Simulation summary

PBEsol predicts that the (111) surface of In3Sn (space group Pm-3m) (8.1 Å film) (remark: doubtful) has an electronic DOS in a window of about ±0.2 eV centered on the Fermi energy of 0.401 states/eV per atom. PBEsol predicts that the (010) facet of orthorhombic TiMoAl2 (space group Imm2, No. 44) (t_film = 10.5 Å) has a workfunction of 4.4 eV. PBEsol gives hexagonal SrGa5 (space group P6/mmm, No. 191) a formation energy of -0.3 eV per atom. HSE06 predicts that triclinic Zr2Cu2P3 (space group P-1, No. 2) has an electronic DOS in a window of about ±0.4 eV centered on the Fermi energy of 0.283 states/eV per atom.